A surface O atom (bonded to 2 Hf, and to Hf of the adsorbate; 0.1 Å above the adsorbate-free surface's top heavy atom) beside intact adsorbed HfCl4 on clean (001)-oriented monoclinic HfO2 surface (adsorption density 0.95 nm⁻²) was studied in r2SCAN+rVV10 (remark: the surface is metastable, as it has a lower form; partly dissociated, with a bond stretched by over 18%; a bond of the surface opens), where its length of the shortest oxygen–hafnium bond equals 2.02 angstrom, its length of the longest oxygen–hafnium bond equals 2.47 angstrom and its oxygen–hafnium bond distance to the adsorbate equals 2.01 angstrom.